| formula | space group | theory | result |
|---|---|---|---|
| MgPd<sub>4</sub>Sb<sub>2</sub> | P4/mmm | r²SCAN | Pd 4d partial density of states at the Fermi level per eV per Pd atom 0.31; Sb 5s partial density of states at the Fermi level per eV per Sb atom 0.084; Sb 5p partial density of states at the Fermi level per eV per Sb atom 0.60 |
| AgBiGeTe<sub>3</sub> | P2<sub>1</sub>/m | r2SCAN+rVV10 | Te 5p partial density of states at the Fermi level per eV per Te atom 0.065 |
| Pd<sub>2</sub>Ag<sub>3</sub>Au<sub>6</sub> | C2/m | r²SCAN | Pd 4d partial density of states at the Fermi level per eV per Pd atom 0.36; Ag 4d partial density of states at the Fermi level per eV per Ag atom 0.046; Au 5d partial density of states at the Fermi level per eV per Au atom 0.093 |
| ScCu<sub>2</sub>Ga<sub>2</sub> | Immm | r²SCAN | Sc 3d partial density of states at the Fermi level per eV per Sc atom 0.68; Cu 3d partial density of states at the Fermi level per eV per Cu atom 0.10; Ga 4s partial density of states at the Fermi level per eV per Ga atom 0.036; Ga 4p partial density of states at the Fermi level per eV per Ga atom 0.27 |
| Y<sub>4</sub>GaCSb | Cmcm | r²SCAN | Y 4d partial density of states at the Fermi level per eV per Y atom 0.15; Ga 4s partial density of states at the Fermi level per eV per Ga atom 0.005; Ga 4p partial density of states at the Fermi level per eV per Ga atom 0.13; C 2p partial density of states at the Fermi level per eV per C atom 0.022; Sb 5s partial density of states at the Fermi level per eV per Sb atom 0.003; Sb 5p partial density of states at the Fermi level per eV per Sb atom 0.017 |
| Ni<sub>3</sub>S<sub>2</sub> | P-42<sub>1</sub>m | r²SCAN | Ni 3d partial density of states at the Fermi level per eV per Ni atom 0.78; S 3p partial density of states at the Fermi level per eV per S atom 0.37 |
| Ni<sub>2</sub>PdP | Cmcm | r²SCAN | Ni 3d partial density of states at the Fermi level per eV per Ni atom 0.46; Pd 4d partial density of states at the Fermi level per eV per Pd atom 0.21; P 3p partial density of states at the Fermi level per eV per P atom 0.26 |
| Rh<sub>6</sub>SnSb | Fm-3m | r²SCAN | Rh 4d partial density of states at the Fermi level per eV per Rh atom 0.82; Sn 5s partial density of states at the Fermi level per eV per Sn atom 0.26; Sn 5p partial density of states at the Fermi level per eV per Sn atom 0.25; Sb 5s partial density of states at the Fermi level per eV per Sb atom 0.18; Sb 5p partial density of states at the Fermi level per eV per Sb atom 0.11 |
| Nb<sub>13</sub>Au<sub>3</sub> | Amm2 | r²SCAN | Nb 4d partial density of states at the Fermi level per eV per Nb atom 0.75; Au 5d partial density of states at the Fermi level per eV per Au atom 0.14 |
| NdPd2Ge | Pnma, orthorhombic | r²SCAN | Nd 5d partial density of states at the Fermi level per eV per Nd atom 0.54; Pd 4d partial density of states at the Fermi level per eV per Pd atom 0.19; Ge 4s partial density of states at the Fermi level per eV per Ge atom 0.019; Ge 4p partial density of states at the Fermi level per eV per Ge atom 0.42 |
| La<sub>3</sub>NiZn<sub>2</sub> | Pnma | r²SCAN | La 5d partial density of states at the Fermi level per eV per La atom 1.03; La 4f partial density of states at the Fermi level per eV per La atom 0.12; Ni 3d partial density of states at the Fermi level per eV per Ni atom 0.34; Zn 3d partial density of states at the Fermi level per eV per Zn atom 0.011 |
| Sr2Pd7In12 | P-6 | r²SCAN | Sr 4d partial density of states at the Fermi level per eV per Sr atom 0.32; Pd 4d partial density of states at the Fermi level per eV per Pd atom 0.17; In 5s partial density of states at the Fermi level per eV per In atom 0.052; In 5p partial density of states at the Fermi level per eV per In atom 0.37 |